polar orthorhombic (Pca21) HfO2 with Ce on 6.25% of the cation sites, (111) film at 0% biaxial strain, one quasi-random Hf30Ce2O64 cell, uniform polarization reversal with the polar and spacer layers swapping roles | HSE06 on r2SCAN+rVV10 geometries (remark: another path to the same state is lower) | computed band gap Eg (at the transition state) 4.18 eV
halite-type Al₀.₈₃Sc₀.₁₇N with yttrium replacing 8.33% of the host cations, relaxed lattice parameters and positions (zero stress), one Al₃₆Sc₈Y₄N₄₈ SQS, no configurational averaging | HSE06 on r2SCAN+rVV10 geometries (remark: this method missed its lab check) | computed band gap Eg (counting any defect levels) 2.71 eV
SrTiO₃ crystallizing in the ilmenite structure type, space group R-3, zero stress | HSE06 on r2SCAN+rVV10 geometries (remark: not checked against measurements; the ilmenite-type cell's phonons weren't tested) | computed band gap Eg 5.46 eV
perovskite-type LaScO₃, coherently strained (001) film, biaxial ε∥ = -2%, P21/m symmetry | DFT-LDA (remark: not checked against measurements) | computed band gap Eg 3.89 eV
polar o-phase of HfO₂ (Pca2₁), lattice-matched to the polar phase's (011) plane under +2% biaxial strain, in its own preferred orientation by energy | r2SCAN meta-GGA (remark: not checked against measurements) | computed band gap Eg 4.98 eV
Sc-substituted AlN in the layered hexagonal phase, kept flat, with Sc at 41.7% cation-site occupancy, -2% biaxial strain relative to the wurtzite phase's (0001) plane, one Al₂₈Sc₂₀N₄₈ SQS cell | DFT-LDA (remark: the same calculation in HSE06 missed its lab check) | computed band gap Eg (counting any defect levels) 1.05 eV
rutile TiO₂ codoped with 1 Al_Ti and 1 F_O per 8 f.u., most stable configuration found, (101)-oriented film pseudomorphic on MoO₂, P1 symmetry | DD-PBE0 on r2SCAN+rVV10 geometries (remark: not checked against measurements; for one orientation of the dopants) | computed band gap Eg 3.72 eV
vacancy-containing Hf₀.₇₅Zr₀.₂₅O₂, antipolar o-phase (Pbca), 4.69% of O lattice sites unoccupied without compensation, relaxed lattice parameters and positions (zero stress), one Hf₂₄Zr₈O₆₁ SQS, no configurational averaging | r2SCAN meta-GGA (remark: not checked against measurements) | computed band gap Eg (counting any defect levels) 1.29 eV